Calculations on Mgᵢ in ordered MgSe₀.₅S₀.₅ (space group P3m1, #156) with r²SCAN with HSE06 band edges (remark: further charges may be stable) yield a number of unpaired electrons in the +2 charge state of 0.00 and a number of unpaired electrons in the +1 charge state of 1. With r²SCAN+rVV10 with HSE06 band edges, we obtain for In vacancy in AgCd2InSe4 (space group I-42m) (in the growth that favours it most) (remark: further charges may be stable) a defect formation energy ΔHD,q (q = -3, EF = EV) of 5.24 eV. With r²SCAN, we obtain for MnTaV2O8 (space group Cmmm) a μ_Mn of 3.30 Bohr magnetons and a μ_V of 0.90 Bohr magnetons. Calculations on a (001)-oriented surface of La-Al compound LaAl (space group Cmcm, #63) (outermost layer a half-occupied layer of Al, subsurface La₂Al) with r²SCAN yield an Al surface-atom displacement along the outward normal, referenced to the slab center of -0.29 Å. Calculations on the (111) surface of Ba2NiOsO6 (space group Fm-3m) (ending in BaO3 over Os and, on the other side, ending in Ni over BaO3) with r²SCAN yield a γ_avg of 0.94 J/m2 and a mean tensile surface stress τ (in-plane average) of -1.0 N/m. With r²SCAN with HSE06 band edges, we obtain for interstitial Ca in Ca2Ge (space group Pnma) (in the growth that favours it most) (remark: further charges may be stable) a formation energy with the Fermi level at midgap of 2.38 eV. Calculations on a vanadium-for-Zn substitution in zinc oxide ZnO with r²SCAN with HSE06 band edges (remark: further charges may be stable) yield a (2+/3+) thermodynamic transition level above the valence band edge of 1.02 eV, a (2+/3+) thermodynamic transition level below the conduction band edge of 1.51 eV, a (+/2+) thermodynamic transition level above the valence band edge of 1.61 eV and a (+/2+) thermodynamic transition level below the conduction band edge of 0.92 eV. Calculations on v_Te in Ga₂TeS₂ (space group Cc, #9) with HSE yield a (0/2+) thermodynamic transition level above the valence band edge of 0.91 eV, a (0/2+) thermodynamic transition level below the conduction band edge of 1.62 eV, a (2-/0) thermodynamic transition level above the valence band edge of 1.74 eV and a (2-/0) thermodynamic transition level below the conduction band edge of 0.79 eV. With r²SCAN with HSE06 band edges, we obtain for Be_B in Sr₂BN₂F (space group Pnma, #62) a number of unpaired electrons in the 0 charge state of 1 and a number of unpaired electrons in the -1 charge state of 0.00. With r²SCAN with HSE06 band edges, we obtain for Hᵢ in strontium molybdenum oxide SrMoO₄ (space group P2₁/c, #14) a (0/+) thermodynamic transition level above the valence band edge of 4.30 eV, a donor ionization energy (0/+) of 1.45 eV, an acceptor ionization energy (-/0) of 4.58 eV and a (-/0) thermodynamic transition level below the conduction band edge of 1.16 eV. Calculations on the (021) surface of C2H4LiO5P (space group P21/c) (ending in half a plane of H over LiO, from the bulk band edges) with r²SCAN+rVV10 yield a conduction band minimum below the vacuum level of 1.54 eV. Calculations on Sᵢ in potassium sodium sulfide KNaS (space group Pnma, #62) with r²SCAN with HSE06 band edges (remark: further charges may be stable) yield a number of unpaired electrons in the 0 charge state of 0.00 and a number of unpaired electrons in the -1 charge state of 1.